Computed values

compound & space group & case & measured & functional & remark & result \\
\hline
Xe & P63/mmc & at 2 GPa & Xe (solid, Fm-3m) at ambient pressure: band gap = 9.28 eV (exciton absorption spectrum) & GLLB-SC & - & calculated minimum direct energy gap 9.926 eV \\
Cd8 Se1 Te7 & #25 & - & - & PBEsol & - & effective mass of electrons 0.05 mₑ \\
Mo1 Nb6 Pd1 & #65 & - & - & r2SCAN & - & DOS near EF (about ±0.2 eV) 0.734 states/eV per atom \\
Pd8 Sn3 & #12 & +1.5% axial strain in the [100] direction & - & r2SCAN+D3(BJ)-ATM & - & V/N 16.1 Å^3/atom \\
Cu3SbSe4 & I-42m & +1% uniaxial strain along [001] & - & AM05 & - & DOS near EF (about ±0.2 eV) 0.392 states/eV per atom; strain energy 0.268 meV atom⁻¹; uniaxial tensile stress (negative in compression) 0.366 GPa \\
Au1 O6 Sc1 Sr2 & #225 & under 6 GPa pressure & - & HSE06 & doubtful & effective mass of electrons 0.51 mₑ \\
C4H16Cl6N2Pt & #71 & - & - & B3LYP & - & calculated minimum direct energy gap 3.962 eV \\
Mg1 Sc4 Se8 Zn1 & #216 & +0.5% biaxial strain parallel to (001) & - & MACE-MPA-0 (machine-learned potential) & - & V/N 25.0 Å^3/atom \\
In2 O1 Sn1 & #194 & - & - & HSE06 & - & ΔHf -0.36 eV per atom \\
fcc chromium & - & - & - & r2SCAN-L & - & DOS near EF (about ±0.2 eV) 1.823 states/eV per atom; ⟨vF⟩ 3.155 10⁵ m/s; energy relative to bcc 422.2 meV atom⁻¹ \\
Cd3 Se1 Sn1 Te3 & #160 & in the Mg3SnSeTe3 lattice & - & LDA & - & calculated bandgap 0.00 eV \\
Ir1 Ta1 & #221 & - & - & PBEsol & without LO-TO splitting & highest phonon wavenumber at q = 0 (without LO–TO splitting) 74 cm-1 \\